| Compound | Symmetry | Case | Functional | Remark | Result |
|---|---|---|---|---|---|
| dimerized Si(100) slab (2×1 reconstruction, one terminal H per dimer atom) | - | band of the C-C stretch of CH bonded to two C and Ru (mixed with the bend of CH bonded to two C and Ru; C-C stretch of CH2 bonded to two C; the highest in wavenumber of 3 such; one mode per cell) at the reacting site after the step Si-H* + Ru(EtCp)(dmpd) → Si-Ru(EtCp)* + Hdmpd (dmpd = 2,4-dimethylpentadienyl), 1.2 nm² cell | DFT-PBEsol | not checked against measurements; the product may have lower forms; rough, from few k-points | sum of the two in-plane components of the infrared intensity per cell 20 km/mol |
| reaction HfCpCl3* + H* → HfCl3* + CpH* on Hf/N-terminated HfN(100) | - | - | harmonic transition-state theory on r2SCAN+rVV10//rev-vdW-DF2 | the same calculation in rev-vdW-DF2 missed its lab check on barriers; the saddle is only one stage's, and another may be higher; DFT didn't follow the whole path | base-10 logarithm of the per-site forward rate constant in s⁻¹ at 200 °C and unit coverages -4.5; base-10 logarithm of the per-site forward rate constant in s⁻¹ at 300 °C and unit coverages -1.5; base-10 logarithm of the per-site forward rate constant in s⁻¹ at 400 °C and unit coverages 0.7; log10 of the backward rate constant in site⁻¹ s⁻¹ at 300 °C and unit coverages 7.5 |
| Ru(0001) with no preadsorbed species | - | band of the bend of CH bonded to two C and Ru (mixed with the bend of CH bonded to two C; skeletal bend at CH bonded to two C and Ru; the 5th highest in wavenumber of 6 such; 2 modes per cell) at the reacting site before the step C5H5* + H* → CpH (earlier: CpH dissociates at a bond to H), 1.0 nm² cell | DFT-PBEsol | such values missed their lab check in r2SCAN+rVV10 | intensity-weighted band centre (harmonic) 751 cm^-1 |
| RhSi | Pnma | zinc diffusing by the vacancy mechanism, on Si's site, paired with a vacancy of Si, axes b < a < c, rich limits set by the pure elements or spontaneous vacancies, ignoring other compounds | PBEsol on r2SCAN geometries | the same calculation in r2SCAN missed its lab check; diffusion in real samples may be far faster | activation energy for diffusion including vacancy formation in the rhodium-rich limit 2.18 eV; activation energy for diffusion including vacancy formation in the silicon-rich limit 3.95 eV |
| BaTiO3 (perovskite, 8 f.u. cell, 1 Nb in place of Ti, 1 N in place of O) | - | lowest arrangement found, stress-free, space group Cm, pseudocubic axes a ≤ b ≤ c | DFT (LDA) | the same calculation in PBEsol on the r2SCAN+rVV10 structure missed its lab check | ε_∞ along a 6.28; optical dielectric constant along the b axis 6.28; optical dielectric constant along the c axis 6.33 |
| amorphous InGaZnO4 of low density (5.53 g/cm³) | - | O atom (bonded to 3 In and 1 Zn; 2.69 Å from the defect) at an O vacancy holding two H (charge 0; as two H on metals; the missing O was bonded to 3 In and 1 Ga; nearest metals Ga at 1.9 Å, In at 2.3 Å, In at 2.4 Å, In at 2.8 Å and Zn at 3.3 Å) | DFT (r2SCAN) | not checked against measurements; a learned potential made the glass; includes a lasting rearrangement of the glass; with the core hole its sign may differ | O 1s XPS binding energy shift (initial-state approximation) referenced to the mean of all O sites in the defect-free film 0.12 eV; O 1s binding energy shift in the initial-state approximation, relative to the same atom without the defect 0.15 eV |
| gas-phase dissociative ionization e⁻ + Hf(OMe)4(PMe3) → Hf(OMe)3(PMe3)⁺ + OCH3 + 2 e⁻ | - | - | ωB97M-V//ωB97X-D3(BJ) | not checked against measurements | thermodynamic threshold energy at 0 K 8.91 eV |
| the reaction Sc(Me-amd)Cp2* → ScCp2* + Me-amd* on Al/Sc-terminated Al3Sc(111) precovered with 6.9 CH3 per nm² | - | 2.03 nm² cell, Me-amd: N,N'-dimethylacetamidinate | optB88-vdW//rev-vdW-DF2 | the same calculation in rev-vdW-DF2 missed its lab check on clean surfaces' barriers; the layer rearranges into a higher form than its reference, and a lower one may exist; DFT didn't follow the whole path; it binds differently on the clean surface; the clean surface's value is doubtful | change in transition-state energy from the clean surface, with both energies relative to the gas 2.93 eV |